BaTiO3 in the perovskite structure with 4 Na and 4 Nb substituting for Ba and Ti, respectively, per 8 f.u., one special quasirandom structure, stress-free
functional: GGA-PBEsol
remark: not checked against measurements
ΔE vs. 0.5 BaTiO3 (perovskite) + 0.5 NaNbO3 (perovskite): 88.8 meV per formula unit